- CuPTe3 (space group P4_2/mnm): r²SCAN cell volume per atom 27.8 Å³ per atom
- InCu3BaS4 (space group Ama2): GGA-PBEsol cell volume per atom 20.5 Å³ per atom
- Cr2VTiN4 (space group Pmm2), at 4.5 GPa: PET-OMat-S (machine-learned potential) cell volume per atom 8.7 Å³ per atom
- AgPAsN (space group C2), C2 order with 50% unlike pairs: GGA-PBEsol cell volume per atom 16.5 Å³ per atom
- Ti2TaSi2C5 (space group P3m1): r²SCAN cell volume per atom 12.2 Å³ per atom
- Mo2O2ICl7 (space group P1): r²SCAN+rVV10 cell volume per atom 24.1 Å³ per atom
- CoMn3 (space group P4/nmm): GGA-PBEsol (remark: doubtful) cell volume per atom 10.3 Å³ per atom
- ordered CdS0.5Se0.5 (space group P4/mmm): GGA-PBEsol cell volume per atom 20.9 Å³ per atom